TM run on SbPS3 (#31) (remark: doubtful: it includes the strain energy of another functional's geometry) finished: alloy formation enthalpy from the Pnma parent compounds Sb2S3 and P2S3 = 49.40 meV per atom